HSE06@PBE predicts that the (11-20) sodium bismuth disulfide surface (R-3m) (8.0 Å thick) has an ionization potential (IP) of 5.21 eV.
HSE06@PBE predicts that a slab model of the (0001) surface of silicon dioxide (about 7 Å thick, with selenium in place of the outermost oxygen) has an ionization potential (IP) of 7.14 eV.